Computed values

Au2GaTe3 in Cc, #9 was studied in r²SCAN+rVV10, where its K0 equals 60 GPa.
Within DFT-r2SCAN, SrSnTeO6 in P312, #149 is found to have an energy separation between the two highest valence bands of 0.01 eV.
Within DFT-r2SCAN, La3Ag9Zn2 in Immm, #71 is found to have an unscreened free-carrier plasma energy ħω_p of 3.53 eV, a minimum unscreened ħω_p over polarizations of 3.00 eV, a lowest-energy plasmon of 10.07 eV, a plasmonic quality factor −ε1/ε2 at 633 nm of 0.71, a solar energy absorption of an opaque layer of 32 % and a daylight transmission at 10 nm thickness of 32 %.
Within DFT-r2SCAN, Sr2MgPtO6 in Fm-3m, #225 (remark: With all its spins parallel, the crystal lies 15 meV per spin above this order in r2SCAN, which is far more than in the model. So its spins don't follow the model, and none of these values can be relied on) is found to have a mean Pt spin magnetic moment including the spin polarization it induces of 1.61 Bohr magnetons.
Ba2YInO5 in Cmc21, #36 was studied in DFT-HSE06, where its computed E_gap equals 4.04 eV.
Within r²SCAN+SOC, C18H22N4O4 in P-1, #2 is found to have a spin-orbit-induced spin splitting in the valence band of 0.00 meV, a valence-band spin-splitting strength αv of 0.00 eV Å, a conduction-band spin splitting of 0.00 meV and a spin-splitting coefficient αCB of 0.00 eV Å.
BaCa2Pd9 in R-3m, #166 was studied in DFT-r2SCAN, where its orbital-resolved DOS at EF for Ba 5d (eV⁻¹ per Ba atom) equals 0.24, its orbital-resolved DOS at EF for Ca 3d (eV⁻¹ per Ca atom) equals 0.098 and its orbital-resolved DOS at EF for Pd 4d (eV⁻¹ per Pd atom) equals 0.87.
Within DFT-r2SCAN, Sc3CuGa5 in P-62m is found to have an abs(CQ) for Cu of 0.452 MHz and a highest-frequency Cu NQR line of 0.226 MHz.
Within r²SCAN+rVV10, CsRbMgI4 in P21/m, #11 is found to have a n(Cs 5p) per atom summed over filled states of 6.0, an occupied Cs 5p band centre relative to the VBM of -7.29 eV, a n(Rb 4p) per atom summed over filled states of 6.0, an occupied Rb 4p band centre relative to the VBM of -9.87 eV, a n(I 5p) per atom summed over filled states of 5.7 and an occupied I 5p band centre relative to the VBM of -1.06 eV.
Magnéli phase Ti7O13 was studied in r²SCAN+U, where its stiffness matrix element C45 equals -12.2 GPa, its stiffness matrix element C46 equals -8.5 GPa and its stiffness matrix element C56 equals -10.7 GPa.
Ca5Zn6 in Cmmm was studied in DFT-r2SCAN, where its stiffness matrix element C44 equals 19.5 GPa, its stiffness matrix element C55 equals 28.5 GPa and its stiffness matrix element C66 equals 16.2 GPa.
Within DFT-r2SCAN, TaCoP2 in Pnma is found to have an abs(CQ) for Co of 17.2 MHz and a highest-frequency Co NQR line of 3.68 MHz.
TaNiTe5 in Cmcm, #63 was studied in r²SCAN+rVV10, where its shear modulus G equals 19.1 GPa, its elastic modulus equals 49.0 GPa, its Poisson ratio (ν) equals 0.28, its mass per unit volume equals 7.80 g cm⁻³, its bulk modulus of elasticity equals 30.8 GPa and its universal elastic anisotropy (AU) equals 6.4.
Na4IrO5 in P-1, #2 was studied in DFT-r2SCAN, where its average electron effective mass equals 21.00 m_e.
D019 ZrNi3 in P63/mmc, #194 was studied in DFT-r2SCAN, where its stiffness matrix element C11 equals 297 GPa, its stiffness matrix element C12 equals 128 GPa, its stiffness matrix element C13 equals 127 GPa, its stiffness matrix element C33 equals 338 GPa and its stiffness matrix element C44 equals 63.4 GPa.
Within r²SCAN+rVV10, CsNa2Bi in Pmmn, #59 is found to have an electron mass parallel to the a-axis of 0.099 m_e, a conduction-band effective mass along c of 0.11 m_e and a conduction-band effective mass along b of 0.15 m_e.
Within DFT-r2SCAN, TiFeSi in Amm2, #38 is found to have a K0 of 158 GPa.
Within r²SCAN+rVV10, RbLiTl2Te2 in Pmc21, #26 is found to have a mean Bader atomic volume of rubidium of 29.6 Å^3, a mean Bader atomic volume of lithium of 4.4 Å^3, a mean Bader atomic volume of thallium of 33.6 Å^3 and a mean Bader atomic volume of tellurium of 53.4 Å^3.
Within DFT-HSE06, Sr2Pd3PtAs4 in P-4m2, #115 is found to have a computed E_gap of 0.00 eV.
Rh4PdBe5 in P4/mmm was studied in DFT-r2SCAN, where its mean Bader atomic volume of rhodium equals 19.4 Å^3, its mean Bader atomic volume of palladium equals 18.6 Å^3 and its mean Bader atomic volume of beryllium equals 2.1 Å^3.
Co7O2(AsO6)(AsO4) in Imma, #74 was studied in r²SCAN+U, where its volume equals 10.7 Å3/atom.
FrAuH3 in I4/mmm, #139 was studied in DFT-r2SCAN, where its energy separation between the two highest valence bands equals 0.40 eV.
Within DFT-r2SCAN, Ni2RuIr in Cm is found to have an imaginary dielectric function ε2 (interband only) at 0.5 eV of 132, an imaginary dielectric function ε2 (interband only) at 0.75 eV of 116, an imaginary dielectric function ε2 (interband only) at 1 eV of 89, an imaginary dielectric function ε2 (interband only) at 1.25 eV of 79, an imaginary dielectric function ε2 (interband only) at 1.5 eV of 67 and an imaginary dielectric function ε2 (interband only) at 2 eV of 37.
Within DFT-r2SCAN, Hf2PdZn in P4/mmm is found to have a n(Hf 5d) per atom summed over filled states of 3.2, a centre of gravity of the occupied Hf 5d states with respect to the Fermi energy of -2.41 eV, a n(Pd 4d) per atom summed over filled states of 9.1, a centre of gravity of the occupied Pd 4d states with respect to the Fermi energy of -4.13 eV, a n(Zn 3d) per atom summed over filled states of 9.9 and a centre of gravity of the occupied Zn 3d states with respect to the Fermi energy of -7.60 eV.
Within DFT-r2SCAN, Sr6PtAg5 in Cmmm is found to have a CIE L* of 75, a CIELAB red-green coordinate a* of -3, a CIELAB b* (+ yellow, − blue) of -1 and a C* (CIELAB color) of 3.
Within DFT-r2SCAN, SrLaNi8B2 in P6/mmm, #191 is found to have a volume-normalized absorption cross section of a small nanosphere in water (400–700 nm) of 17 μm²/μm³ and a volume-normalized absorption cross section of a small nanosphere in water (700–1350 nm) of 4.9 μm²/μm³.
AgCd2GaSe2S2 in Cm, #8 was studied in r²SCAN+rVV10, where its energy separation between the two highest valence bands equals 0.30 eV.
Within r²SCAN+rVV10 shifted to the HSE06 gap, Rb3PuSb2Te6 in C2/m, #12 is found to have a computed absorption onset relative to the band gap of 0.23 eV, a threshold energy for direct absorption of 10 per micrometer of 2.71 eV, an α_direct at λ = 589 nm of 0.69 per μm and a maximum theoretical PV efficiency for a 0.5-micrometer-thick absorber (direct absorption only) of 18.3 %.
Cu2GaRuO4 in P-3m1 was studied in DFT-r2SCAN, where its n(Ru 4d) per atom summed over filled states equals 6.3, its occupied Ru 4d band centre relative to the VBM equals -2.82 eV, its n(O 2p) per atom summed over filled states equals 5.0 and its occupied O 2p band centre relative to the VBM equals -5.72 eV.
Within r²SCAN+U, La4Co3RuO12 in P-1, #2 is found to have a net magnetic moment μ of 0.45 μB per atom.
Within DFT-r2SCAN, LaMg2PtGa in I4mm is found to have a bare plasma frequency ωpl of 5.00 eV, an rms band velocity at the Fermi level of 5.91 ×10⁵ m/s, a ρλ of 12.0 ×10⁻¹⁶ Ω m², a minimum plasma frequency of 4.46 eV, a maximum Drude plasma frequency of 5.25 eV and a ρλ along the most favorable axis of 10.5 ×10⁻¹⁶ Ω m².
Sc12Co6Sn in Im-3, #204 was studied in DFT-r2SCAN, where its abs(CQ) for Co equals 64.2 MHz, its highest-frequency Co NQR line equals 13.1 MHz and its electric field gradient Vzz at Sn equals 0.00 ×10²¹ V/m².